PBEsol gives Ru2CuAl6 [C2/m] ([010], [100] shear strain component = +3%) (remark: doubtful) a shearing stress of 3.990 GPa.

LDA predicts that hcp Al [P6_3/mmc] ([1-100], [11-20] shear strain component = +4.5%) has a shearing stress of 1.714 GPa.

PBEsol gives AgCuCr2O4 [C2/m] ([100], [010] shear strain component = +4.5%) (remark: doubtful) a shearing stress of 1.133 GPa.

PBE predicts that Mn2CoGaN [P4/mmm] ([100], [001] shear strain component = +6.75%) (remark: doubtful) has a shearing stress of 4.789 GPa.